DFT results

compound  symmetry  system  method  remark  result
Ti2N  P-3m1  +3.6% shear strain between [11-20] and [1-100]  MACE-MPA-0 (machine-learned potential)  -  strain energy 6.773 meV/atom; shearing stress (τ) 4.850 GPa
NaIrS2  R-3m, rhombohedral  -  SCAN  doubtful: it includes the strain energy of another functional's geometry  formation enthalpy -0.9 eV atom⁻¹